At the mBEEF level, MnIr$_2$Al$_3$(110) in P4/mmm (8.3 Å film) (remark: doubtful: it includes the strain energy of another functional's geometry) shows a surface energy of 2.1 J/m2.

According to r2SCAN meta-GGA, the (100) surface of Sr4SbBr5 in C2/m (9.2 Å film) has a surface energy of 0.2 J/m2.

According to r2SCAN meta-GGA, RuIr$_4$(100) in I4/m (12.1 Å film) has a surface energy of 3.5 J/m2.

According to GAM, V$_3$Cu$_2$(001) in I4/mmm (20.6 Å film) (remark: doubtful: it includes the strain energy of another functional's geometry) has a surface energy of 1.9 J/m2.

At the DFT-LDA level, YScCSe(11-20) in R3m (7.1 Å film) (remark: doubtful: it includes the strain energy of another functional's geometry) shows a surface energy of 1.5 J/m2.

According to HSE06 hybrid DFT, the (110) surface of La3AuZn2 in P4/mmm (10.5 Å film) (remark: doubtful: it includes the strain energy of another functional's geometry) has a surface energy of 0.8 J/m2.

At the DFT (PBEsol) level, RbKNaSb(10-10) in P-3m1 (9.7 Å film) shows a surface energy of 0.4 J/m2.

At the HSE06 hybrid DFT level, Nb$_5$IrRh$_4$(110) in P4/mmm (6.0 Å film) (remark: doubtful: it includes the strain energy of another functional's geometry) shows a surface energy of 2.7 J/m2.

According to vdW-DF2, Pd$_5$Ni(10-10) in R32 (8.1 Å film) (remark: doubtful: it includes the strain energy of another functional's geometry) has a surface energy of 1.2 J/m2.

According to PET-OMat-S (machine-learned potential), NaDySe$_2$(11-20) in R-3m (4.1 Å film) has a surface energy of 0.5 J/m2.

According to HSE06 hybrid DFT, the (311) surface of Mg2Si in Fm-3m (22.9 Å film) (remark: doubtful: it includes the strain energy of another functional's geometry) has a surface energy of 1.2 J/m2.

According to r2SCAN meta-GGA, inverse trirutile Cr$_2$WO$_6$(100) (6.8 Å film) (remark: not the ground state) has a surface energy of 1.5 J/m2.